Formula; Space group; Case; Theory; Remark; Result
diamond cubic Si; Fd-3m; S on Si's site next to Sn on Si's site, in its lowest form at each charge; DD-r2SCAN; -; "Ω_rel for q = +1 with EF at the valence-band maximum 11.0 Å³; charge-state +1 relaxation volume, Fermi level pinned to the conduction band edge 8.3 Å³; biaxial strain coefficient of the formation energy ((001) plane, tensile strain positive) in charge state +1, Fermi energy at the valence-band maximum -86 meV/%; strain derivative of the defect formation energy for uniaxial stress along [110] (tensile strain positive), charge state +1, EF at the VBM, minimum over defect orientations -51 meV/%; formation energy change per unit tensile strain under [110] uniaxial stress, highest value over orientations, q = +1, EF at the valence band maximum -30 meV/%"
wurtzite GaN; P63mc; Cd on Ga's site next to Mg on Ga's site, in its lowest form at each charge; DD-r2SCAN; "the pair may not be bound; not checked against measurements"; "Ω_rel for q = -2 with EF at the valence-band maximum 12.2 Å³; charge-state -2 relaxation volume, Fermi level pinned to the conduction band edge 0.1 Å³; biaxial strain coefficient of the formation energy ((001) plane, tensile strain positive) in charge state -2, Fermi energy at the valence-band maximum -210 meV/%; strain derivative of the defect formation energy for uniaxial stress along [100] (tensile strain positive), charge state -2, EF at the VBM, minimum over defect orientations -72 meV/%; formation energy change per unit tensile strain under [100] uniaxial stress, highest value over orientations, q = -2, EF at the valence band maximum -68 meV/%"
4H-SiC; P63mc; B on C's site next to Ge on Si's site, in its lowest form at each charge; HSE06; not checked against measurements; "Ω_rel for q = -1 with EF at the valence-band maximum 8.1 Å³; charge-state -1 relaxation volume, Fermi level pinned to the conduction band edge 7.7 Å³; biaxial strain coefficient of the formation energy ((001) plane, tensile strain positive) in charge state -1, Fermi energy at the valence-band maximum -177 meV/%; strain derivative of the defect formation energy for uniaxial stress along [100] (tensile strain positive), charge state -1, EF at the VBM, minimum over defect orientations -73 meV/%; formation energy change per unit tensile strain under [100] uniaxial stress, highest value over orientations, q = -1, EF at the valence band maximum -68 meV/%"
tetragonal IrO2; P4_2/mnm, No. 136; one P atom captured by the O monovacancy, P coordinated by 3 Ir and 1 O; r2SCAN; rough, from a coarse k-mesh; relaxation volume ΔV_rel 10.7 Å³
bixbyite In2O3; -; F-Ga pair (F(i)–Ga(In)), global-minimum configuration found for each charge state; DD-r2SCAN; not checked against measurements; relaxation volume of the defect with charge 0 -0.6 Å³
zinc-blende ZnSe; F-43m; Cl on Se's site next to In on Zn's site, in its lowest form at each charge; HSE06; "the pair may not be bound; not checked against measurements"; "Ω_rel for q = +2 with EF at the valence-band maximum 23.3 Å³; charge-state +2 relaxation volume, Fermi level pinned to the conduction band edge 46.4 Å³; biaxial strain coefficient of the formation energy ((001) plane, tensile strain positive) in charge state +2, Fermi energy at the valence-band maximum -77 meV/%; strain derivative of the defect formation energy for uniaxial stress along [110] (tensile strain positive), charge state +2, EF at the VBM, minimum over defect orientations -41 meV/%; formation energy change per unit tensile strain under [110] uniaxial stress, highest value over orientations, q = +2, EF at the valence band maximum -36 meV/%"
HfZrO4; Pc, No. 7; N-Ga pair (N(O)–Ga(Hf)), ordered phase of the alloy, minimum-energy defect configuration at each q; HSE06; not checked against measurements; "Ω_rel for q = +1 with EF at the valence-band maximum 3.5 Å³; charge-state +1 relaxation volume, Fermi level pinned to the conduction band edge 5.3 Å³"
cassiterite (SnO2); -; In-In pair (In(Sn)–In(Sn)), global-minimum configuration found for each charge state; HSEsol; not checked against measurements; "Ω_rel for q = -1 with EF at the valence-band maximum 9.4 Å³; charge-state -1 relaxation volume, Fermi level pinned to the conduction band edge 0.8 Å³"